Calculated properties

ScZrN₂ (scandium zirconium nitride) (P4/mmm)
functional: r2SCAN meta-GGA
shear modulus: 180 GPa
Young's modulus: 432 GPa
Poisson ratio: 0.20
density: 5.83 g/cm³
hydrostatic bulk modulus: 242 GPa
universal anisotropy index: 0.02

CuFeF₅ (copper iron fluoride) (P1̄)
functional: r2SCAN+U
shear modulus: 29.2 GPa
Young's modulus: 71.4 GPa
Poisson ratio: 0.22
density: 3.95 g/cm³
hydrostatic bulk modulus: 32.5 GPa
universal anisotropy index: 8.4